Crystal, Symmetry, Method, Result
CaY4Si3O13, P63, r²SCAN, ab-plane effective electron mass 5.2 m₀; effective electron mass in the c direction 1.3 m₀
trigonal La2PbAt2, P-3m1, r2SCAN+rVV10, ab-plane effective electron mass 0.30 m₀; effective electron mass in the c direction 0.91 m₀
monoclinic ThBr3Cl, C2/m, r2SCAN+rVV10, effective electron mass at 7° to the c direction 1.7 m₀; conduction-band effective mass 7° off the bc-plane normal 10 m₀; conduction-band effective mass along b 11 m₀
monoclinic Na3ZrV2S6, C2/m, r²SCAN, electron effective mass along a direction 9° from [10−1] 14 m₀; conduction-band effective mass along b 24 m₀
triclinic CsWH2Cl8, P-1, r2SCAN+U+rVV10, conduction-band effective mass along b 2.3 m₀; effective electron mass at 14° to the c direction 20 m₀
monoclinic C7H4N2O2Se, P2_1, r2SCAN+rVV10, conduction-band effective mass along b 7.3 m₀; electron effective mass along the a axis 11 m₀
monoclinic C2H10N2O8P2Zn2, C2/c, r2SCAN+rVV10, m_e* at 19° from a 0.52 m₀; m_e* at 19° from the ab-plane normal 0.67 m₀; conduction-band effective mass along b 0.83 m₀
LaNpO2Cl2, P4mm, r²SCAN, ab-plane effective electron mass 4.0 m₀; effective electron mass in the c direction 19 m₀
triclinic K3Ba2WO6, P-1, r2SCAN+U, m_e* at 13° from the ab-plane normal 0.49 m₀; electron effective mass along a direction 11° from [110] 0.77 m₀; electron effective mass along a direction 7° from [1−10] 0.92 m₀
Ta2VO6, P-31m, r2SCAN+U, ab-plane effective electron mass 3.5 m₀; effective electron mass in the c direction 5.6 m₀
rhombohedral Rb2PbP2S6, R-3m, r2SCAN+rVV10, ab-plane effective electron mass 0.26 m₀; effective electron mass in the c direction 0.095 m₀
triclinic C16H20Br6N6O2Re, P-1, r2SCAN+rVV10, electron effective mass along a direction 15° from [101] 3.1 m₀; electron effective mass along a direction 12° from [1−1−1] 5.7 m₀; electron effective mass along a direction 11° from [11−1] 11 m₀